{"compound": "melt-quenched amorphous O66.67Ti33.33", "system": "tungsten incorporated on the titanium site", "method": "HSE06", "remark": "this method missed its lab check; a learned potential made the glass", "spread (1σ) across sites of the vertical defect level above E_v for charge +1 to +2 [eV]": 0.17, "spread (1σ) across sites of the vertical defect level above E_v for charge 0 to +1 [eV]": 0.30}
{"compound": "amorphous Si2N2O", "system": "interstitial C", "method": "HSE06", "remark": "this method missed its lab check in oxides; a learned potential made the glass", "spread (1σ) across sites of the vertical defect level above E_v for charge +2 to +1 [eV]": 0.53, "spread (1σ) across sites of the vertical defect level above E_v for charge +1 to +2 [eV]": 0.60, "spread (1σ) across sites of the vertical defect level above E_v for charge +1 to 0 [eV]": 1.26, "spread (1σ) across sites of the vertical defect level above E_v for charge 0 to -1 [eV]": 0.42, "spread (1σ) across sites of the vertical defect level above E_v for charge -1 to 0 [eV]": 0.80, "spread (1σ) across sites of the vertical defect level above E_v for charge -2 to -1 [eV]": 1.18}